Simulation summary

RPBE on r2SCAN geometries predicts that cadmium impurity atoms dissolved in Nb2N (P-31m) (rich limits from the elemental reference phases or the onset of spontaneous vacancy formation, neglecting secondary compound phases) (remark: not checked against measurements) has an equilibrium activation energy for diffusion by the interstitial mechanism, relative to its most stable site (Nb-rich limit) of 5.74 eV and an equilibrium activation energy for diffusion by the interstitial mechanism, relative to its most stable site (N-rich limit) of 6.96 eV.

harmonic transition-state theory on rev-vdW-DF2 gives the surface reaction SiI2_ads → SiI_ads + I_ads on CoSi2(110), Co/Si termination (remark: this method missed its lab check on barriers; an adsorbate has partly split) a lg(k_fwd/s⁻¹) at 200 °C of 9.5, a lg(k_fwd/s⁻¹) at 300 °C of 10.0 and a lg(k_fwd/s⁻¹) at 400 °C of 10.4.

r2SCAN+rVV10 predicts that the etch step (*Si)2(*SiH)Si• + XeF2(g) → (*Si)2(*SiH)SiF + XeF(g) (the dangling bond taking F from XeF2) on (2×1) Si(100) with one hydrogen atom chemisorbed on each atom of the surface dimers (1.18 nm² slab model) (remark: not checked against measurements; other bonds change too) has a reaction energy from separated reactants to separated products of -3.27 eV, an energy change on forming the adsorbed products from the separated reactants of -6.31 eV and a desorption energy of the gas-phase product of 3.04 eV.

HSE06 gives a complex of silver substituting for zinc and nitrogen substituting for oxygen (Ag_Zn–N_O) in wurtzite ZnO (P63mc) (charge +3, spin 1/2, about Cs symmetry, nucleus: O with 4 Zn at 1.98 to 2.01 Å, 4.82 Å from the atom with the most spin) a ¹⁷O HFC principal value A_ii (lowest in magnitude) of 4.30 MHz, a ¹⁷O A-tensor eigenvalue of intermediate magnitude of 4.31 MHz, a largest-magnitude principal value of the ¹⁷O hyperfine tensor of 11.5 MHz and a core contribution to the ¹⁷O Fermi contact term of -2.05 MHz.

HSE06 predicts that interstitial Mg in InAl3P4 (P-43m) (an ordered alloy, with the pure elements as reservoirs) (remark: a lower state may be missing; the guest may have taken a host atom's site; not checked against measurements) has an E_f(q = 0, E_F = E_VBM) of 2.97 eV.

optB88-vdW on rev-vdW-DF2 geometries predicts that an ordered monolayer of the carboxylic acid C12H24O3 (R-COOH → RCOO* + ½ H2, R = 11-hydroxyundecyl) on unmodified NiAl (110) surface (grafting density 4.33 molecules/nm², 1 per simulation cell) (remark: not checked against measurements) has a reaction energy per molecule relative to the uncoated surface and gas-phase molecules (negative = favorable) of -3.01 eV.

r2SCAN+rVV10 predicts that the band of the O-H stretch of weakly hydrogen-bonded OH bonded to Si (the lower in wavenumber of 2 such; 2 modes per cell) at the reacting site before the step O-H* + SiMe2(NMe2)2 → O-SiMe2(NMe2)* + HNMe2 on hydroxylated (101) face of α-cristobalite SiO2 with 4.9 OH nm⁻² present as single silanols (A_cell = 1.6 nm²) has a mean bond length ⟨r⟩ of the stretching bonds of 0.968 angstrom, a bond-projected interatomic force constant in Cartesian coordinates of 47.1 eV/Å² and a hydrogen-bonding distance r(H···O) of 2.30 angstrom.

r2SCAN-D4/SMD//B3LYP-D4 with no outer waters predicts that the aqueous conversion of [Sr(C2H7O7P2)(H2O)7]⁺ (capped square antiprismatic, singlet, ligand bound by 2 phosphoryl O, protonated at alcohol O and phosphoryl O ×3) to [Sr(C2H7O7P2)(H2O)4]⁺ (pentagonal bipyramidal, singlet, ligand bound by 1 alcohol OH and 2 phosphoryl O, protonated at coordinated alcohol O and phosphoryl O ×3) (balanced by liquid water; ligand, in any protonation state: 1-hydroxyethane-1,1-diphosphonate) (remark: not checked against measurements) has a standard Gibbs energy change at 25 °C of -11.5 kJ mol⁻¹.

RPBE//rev-vdW-DF2 gives the reaction RuCl3* → RuCl2* + Cl* on Al/Ru-terminated RuAl(110) an E_a from the adsorbed reactant of 0.05 eV.

HSE06 predicts that a complex of magnesium substituting for hafnium and a vacant oxygen site (Mg_Hf–Va_O) in HfO2 (Pca21) (charge -1, spin 1/2, on the O site with 3 Hf at a mean 2.10 Å, about C1 symmetry, nucleus: Hf with 7 O at 2.04 to 2.27 Å, 3.52 Å from the atom with the most spin) (remark: the electron may be partly the host's own) has a net unpaired spin inside the atomic Voronoi polyhedron of 0.006 electrons, an integrated s spin density inside the atomic PAW sphere of 0.001 electrons and a d-orbital spin population in the atom's PAW sphere of 0.005 electrons.

ωB97M-V/SMD//B3LYP-D4 predicts that Si(OH)2F-CH2SiH3 Si-C bond oxidation by the anion HO2⁻ in aqueous solution, cluster model of SiC or SiCO (stepwise oxidation mechanism, 3 additional explicit waters, etchant concentration 1 mol/L) (remark: this method missed its lab check) has an E_el(reactant complex) − E_el(separated reactants) of -83.1 kJ mol⁻¹, an electronic energy of the first saddle point (Si–O bond formation) measured from the separated reactants of -57.0 kJ mol⁻¹, a ΔE_elec of the intermediate (adduct) vs. separated reactants of -84.5 kJ mol⁻¹ and an electronic energy of the post-reactive complex measured from the reactants at infinite separation of -394.6 kJ mol⁻¹.

r2SCAN predicts that an O atom (neighbours Ga at 1.84 Å (which has 4 O), Ga at 1.89 Å (4 O), Zn at 2.01 Å (5 O); 2.53 Å from the defect) at an O vacancy with one H 3.9 Å away (charge -1; as H on metal; the missing O was bonded to 2 In and 1 Ga; the metals nearest to the vacant site are In at 1.6 Å, In at 2.0 Å, In at 2.9 Å, In at 3.5 Å and Ga at 3.5 Å) in low-density a-InGaZnO4 (ρ = 5.24 g/cm³) (remark: such values missed their lab check; a learned potential made the glass; metals trap two of the electrons, and in HSE06 such forms are almost never as stable as charge +1) has a NQCC C_Q for ¹⁷O of 4.70 MHz and an EFG asymmetry parameter η of 0.42.

r2SCAN on r2SCAN+rVV10 geometries predicts that an Al atom (bonded to 3 H and N, and to 3 Ru of the surface) of intact adsorbed AlH3(NMe3) on Ru(0001) surface with a monolayer of hydrogen adsorbed at fcc hollow sites (areal coverage of 0.99 per square nanometer) has a ground-state q_Bader(Al) of 2.18 e, a final-state partial charge on Al from Bader analysis, including the charge of the core hole of 1.66 e and an extra electrons in the adsorbate's Bader volumes with the core hole relative to the ground state (overestimate of charge transfer) of 1.15.

ωB97M-V/SMD//B3LYP-D4 predicts that the aqueous cleavage of the Ge-Si bond of Ge(SiH3)2(OH)-SiH3 (a cluster model of SiGe) by water (helped by NH3) (3 further explicit waters, etchant at 1 mol/L, associative path) (remark: this method missed its lab check; ωB97M-V's barriers for Ge and SiGe are far above those from measured etch rates) has a Gibbs free energy barrier at 25 °C (largest rise from the reactants or any preceding minimum) of 126.1 kJ mol⁻¹, a log10(k_Eyring/s⁻¹) per bond at 25 °C with 1 mol/L etchant of -9.3 and a log_10 of the per-bond second-order Eyring rate constant (M⁻¹ s⁻¹) at 25 °C in the dilute limit of -9.3.

harmonic transition-state theory on r2SCAN+rVV10//rev-vdW-DF2 gives C2H5(ads) → CH3(ads) + CH2(ads) on C54-TiSi2(131), Si/Ti-terminated, Miller indices referred to axes a < b < c (remark: the same calculation in rev-vdW-DF2 missed its lab check on barriers) a lg(k_fwd/s⁻¹) at 200 °C of 2.7, a lg(k_fwd/s⁻¹) at 300 °C of 4.7, a lg(k_fwd/s⁻¹) at 400 °C of 6.1 and a log10 of the backward rate constant in site⁻¹ s⁻¹ at 300 °C and unit coverages of 1.8.

r2SCAN gives a free-standing 1.88 nm thick (001) film of IrSi (Pnma) (24 atomic layers, both faces Si-terminated and cut 0.89 Å above the next Ir layer, 300 K, current along [100]) (remark: not checked against measurements) a ballistic-limit G/W of 3.75 G₀/nm, a Sharvin conductance per unit cross section G_Sh/A of 0.154 ×10¹⁵ S/m², a ratio of ballistic conductance per cross-sectional area to that of the bulk of 0.821 and a conductivity relative to bulk at the same constant relaxation time of 0.531.

r2SCAN with HSE06 band edges predicts that Ti on Zn's site in MgZn3Se4 (P-43m) (an ordered alloy, in the growth that favours it most, with chemical potentials relative to the elements of -0.95 eV for Ti and -0.01 eV for Zn) (remark: not checked against measurements) has an E_f(q = +2, E_F = E_VBM) of -1.41 eV, an E_f(q = +1, E_F = E_VBM) of -0.66 eV, an E_f(q = 0, E_F = E_VBM) of 1.04 eV and a defect formation energy at mid-gap of 0.66 eV.

r2SCAN+rVV10 predicts that a shorted MIM capacitor with a wurtzite AlN(0001) dielectric and Pt(111) electrodes (8 cation planes thick, fcc Pt strained to fit the film, abrupt single-domain model, with 2/3 N added for each outermost cation at its top interface, polarized away from the top interface, at the interface that the polarization points toward) (remark: not checked against measurements; an electrode reconstructed) has an areal density of Al(film)–Pt(electrode) contacts of 24.0 per nm², a d_min(Al_film–Pt_electrode) of 2.54 angstrom and an average length of interfacial contacts between Al atoms of the film and Pt atoms of the electrode of 2.73 angstrom.

transition-state theory on PBEsol with r2SCAN+rVV10's prefactor predicts that the Rh monomer at an A step (square microfacet) on Os(0001) (remark: the same calculation in r2SCAN+rVV10 missed its lab check on barriers) has a hopping rate per path along the step edge, at its foot, at 25 °C of 7.8e-08 s⁻¹, a hopping rate per path along the step edge, at its foot, at 100 °C of 0.00077 s⁻¹, a hopping rate per path along the step edge, at its foot, at 250 °C of 28 s⁻¹ and a hopping rate per path along the step edge, at its foot, at 400 °C of 9400 s⁻¹.

HSE06 predicts that a complex of manganese substituting for gallium and silicon substituting for gallium (Mn_Ga–Si_Ga) in wurtzite GaN (charge 0, spin 5/2, about Cs symmetry, nucleus: N with 3 Ga at 1.90 to 1.91 Å and 1 Mn at 2.07 Å, 2.07 Å from the atom with the most spin, mean of 2 alike) has a p contribution to the site's PAW-sphere spin magnetisation of 0.019 electrons.

PBEsol on HSE06 geometries gives copper substituting for magnesium (Cu_Mg) in MgO (Fm-3m) (charge +1, spin 1, about Oh symmetry, nucleus: Mg with 6 O at 2.08 to 2.11 Å, 2.98 Å from the atom with the most spin, mean of 12 alike) (remark: the sign means little, as η is near 1) a ²⁵Mg nuclear quadrupole coupling constant of -0.90 MHz.

transition-state theory with Eckart tunneling on ωB97M-V//ωB97X-D3(BJ) gives the gas-phase ligand exchange TaCl5 + GeH4 → TaHCl4 + GeH3Cl (remark: not checked against measurements) a log10 of the high-pressure-limit rate constant (cm³ molecule⁻¹ s⁻¹) at 100 °C of -25.7, a log10 of the high-pressure-limit rate constant (cm³ molecule⁻¹ s⁻¹) at 200 °C of -23.0, a log10 of the high-pressure-limit rate constant (cm³ molecule⁻¹ s⁻¹) at 300 °C of -21.2 and a log10 of the high-pressure-limit rate constant (cm³ molecule⁻¹ s⁻¹) at 400 °C of -19.9.

rev-vdW-DF2 gives the saddle-point configuration for an inward P hop at the Si-terminated ZrSi2(021) surface (axes c < a < b, 1.6 P atoms/nm², between its most stable site on the surface and that up to 2.58 Å deep) (remark: rough, as the saddle is mainly a motion of other atoms; the saddle leads to a state with a displaced host atom) a ν_⊥(P) (lower of two modes perpendicular to the path, fixed host) of 358 cm^-1 and a frequency ν of the stiffer of the two P vibrations perpendicular to the diffusion path, host held fixed of 379 cm^-1.

rev-vdW-DF2//r2SCAN+rVV10 predicts that the ligand transfer F* + SiCl3(CH3) → Cl* + SiFCl2(CH3), which hands Cl to a top Zr atom (originally bonded to 6 F) on ZrF4(-111) in the β phase (A = 1.80 nm² per surface cell) (remark: not checked against measurements) has an adsorption energy of the reactant in the initial state, negative when bound of -0.45 eV, a reaction energy from the separated reactants to the separated products of -0.18 eV, an energy of the adsorbed product state with respect to the separated reactants of -0.66 eV and a product desorption energy of 0.48 eV.